Crystal	Space group	Functional	Calculated E_gap [eV]	observed
Cs2CoSiO4	Cmc21	r²SCAN+U	3.58	-
TlFe(BO3)2	R-3	DFT-HSE06	3.35	-
wurtzite MgTe	P63mc	DFT-HSE06	3.31	band gap 3.49 eV (β, wurtzite, direct)
LiFeAlH6	R3	DFT-HSE06	3.24	-
orthorhombic AgSbTe	Pnma	DFT-HSE06	0.15	-
orthorhombic Cs2SnBi2	Ibam	r²SCAN+rVV10	0.66	-
Cs2CuMnCl6	C2/m	r²SCANh	1.31	-
rhombohedral ScWN3	R3c	DFT-HSE06	2.45	-
RuGa2	Fddd	DFT-r2SCAN	0.27	optical gap 0.85 eV (298 K)
cubic La2Ir2O7	Fd-3m	DFT-r2SCAN	0.00	-
triclinic Ca3LaCr2Ti2O12	P1	DFT-HSE06	1.95	-
cubic Ca6Zn2N	Fm-3m	DFT-r2SCAN	0.00	-
aeschynite-type YCrWO6	-	DFT-HSE06	3.55	-
Li4TiS4	I-42m	DFT-r2SCAN	2.76	-
monoclinic MgTeO4	P21/c	DFT-HSE06	3.30	-
AgBSe2	I-42d	DD-RSH-CAM with spin-orbit coupling	2.60	-
coesite (SiO2)	-	DFT-HSE06	7.71	SiO2 (amorphous): band gap 8.9 eV (approximate)
trigonal SrAlIO6	P312	DFT-r2SCAN	3.66	-
tetragonal SrZrN2	I41/amd	DFT-HSE06	0.74	-
In2TeSe	P-6m2	DFT-HSE06	0.70	-
MnOs	P-6m2	DFT-r2SCAN	0.00	-
hexagonal Cr2GaC	P63/mmc	DFT-r2SCAN	0.00	band gap 0 eV (Cr2AlC type, a metal, no gap)
cubic Lu3Os3Ga8Sb	Pm-3m	r²SCAN0	0.00	-
monoclinic Ga2GeO5	P21/c	DFT-HSE06	4.52	-